Simulation summary

Q: What does HSE06 on r²SCAN geometries give for a Zn atom (bonded to 3 O; to 4 O without the defect; 3.94 Å from the defect) at an O vacancy (charge +2; the missing O was bonded to 3 Zn; nearest metals Zn at 2.1 Å, Zn at 2.7 Å, Zn at 2.7 Å, Ga at 3.2 Å and Zn at 3.3 Å) in gallium zinc oxide (amorphous, 1 Ga per 2 Zn) (remark: such values missed their lab check; a learned potential made the glass; includes a lasting rearrangement of the glass)?
A: The ⁶⁷Zn NMR quadrupolar coupling parameter C_Q is 48.7 MHz.